According to the Bethe-Salpeter equation (on r2SCAN's bands), BaSrTiO4 [Cmcm] (gap: HSE06) has an Eb^BSE (lowest singlet exciton) of 1.073 eV and an exciton singlet–triplet splitting of 205.0 meV. According to the Bethe-Salpeter equation (on r2SCAN's bands), Be2(BO3)F [R32] has an Eb^BSE (lowest singlet exciton) of 1.350 eV, a splitting between the lowest singlet and the lowest bright exciton of 0.000 meV, an energy of the first non-dark singlet exciton relative to the lowest singlet of 0.000 meV, a total oscillator strength f_tot of the first bright exciton of 0.33 per nm³, a lowest bright exciton oscillator strength for optimally polarised light of 0.5 per nm³ and an exciton singlet–triplet splitting of 702.4 meV. At the the Bethe-Salpeter equation (on r2SCAN's bands) level, monoclinic Tl3TaO4 [P2_1] shows an Eb^BSE (lowest singlet exciton) of 0.572 eV, a splitting between the lowest singlet and the lowest bright exciton of 12 meV, an energy of the first non-dark singlet exciton relative to the lowest singlet of 12 meV, a total oscillator strength f_tot of the first bright exciton of 0.52 per nm³, a lowest bright exciton oscillator strength for optimally polarised light of 1.5 per nm³ and an exciton singlet–triplet splitting of 238.6 meV. At the the Bethe-Salpeter equation (on r2SCAN's bands) level, RbLiHfO3 [Cmcm] shows an Eb^BSE (lowest singlet exciton) of 1.039 eV, a splitting between the lowest singlet and the lowest bright exciton of 9 meV, a total oscillator strength f_tot of the first bright exciton of 1.51 per nm³, a lowest bright exciton oscillator strength for optimally polarised light of 4.5 per nm³ and an exciton singlet–triplet splitting of 225.8 meV.